Computed values

Calculations on Zn-Hf co-doped wurtzite AlN with 8.33% Zn and 8.33% Hf on the cation sites (Al$_{40}$Zn$_4$Hf$_4$N$_{48}$ SQS (one configuration), (0001) film strained biaxially by +3%, homogeneous +P to -P or reverse switching through the layered hexagonal structure) with DFT-PBEsol (remark: not checked against measurements) yield an energy barrier to polarisation reversal, ΔE$_b$ of 141.7 meV per formula unit, an energy of the switched state relative to the initial state, with the dopant sites unchanged of -1.7 meV per formula unit and a switched charge density along c divided by two (P$_s$) of 107.9 μC/cm2.

With HSE06 on r²SCAN+rVV10 geometries, we obtain for wurtzite Al$_{0.75}$Sc$_{0.25}$N doped with O (6.25% of anion sites), charge-compensated by cation vacancies (2.08% of cation sites) (Al$_{35}$Sc$_{12}$N$_{45}$O$_3$ SQS (one configuration), (0001) film strained biaxially by -2%, homogeneous +P to -P or reverse switching through the layered hexagonal structure) (remark: not checked against measurements) an energy barrier to polarisation reversal, ΔE$_b$ of 425.9 meV per formula unit.

With DFT-r2SCAN, we obtain for wurtzite-type ZnO containing Ge at 2.08% of cation sites and charge-balancing cation vacancies at 2.08% of cation sites (fully relaxed, one Zn$_{46}$GeO$_{48}$ SQS, uniform switching through the layered hexagonal (P6_3/mmc) structure) (remark: not checked against measurements) an energy barrier to polarisation reversal, ΔE$_b$ of 103.5 meV per formula unit, an energy of the switched state relative to the initial state, with the dopant sites unchanged of 0.0 meV per formula unit and a switched charge density along c divided by two (P$_s$) of 84.5 μC/cm2.

With HSE06 on r²SCAN+rVV10 geometries, we obtain for polar orthorhombic (Pca21) Hf0.5Zr0.5O2 with Se on 3.12% of the anion sites (stress-free, one quasi-random Hf16Zr16O62Se2 cell, uniform polarization reversal with the polar and spacer layers swapping roles) (remark: not checked against measurements; may be too low, as this method's own top may lie elsewhere) an energy barrier to polarisation reversal, ΔE$_b$ of 54.3 meV per formula unit.

Calculations on polar orthorhombic HfO$_2$ (space group 29) with cation-site Er at 6.25% and compensating O vacancies on 1.56% of the O sublattice (biaxially strained (+2%) (001) film, single Hf$_{30}$Er$_2$O$_{63}$ SQS, coherent polarization reversal by exchange of the polar and nonpolar spacer layers) with DFT-PBEsol (remark: not checked against measurements; probably an upper bound) yield an energy barrier to polarisation reversal, ΔE$_b$ of 17.5 meV per formula unit.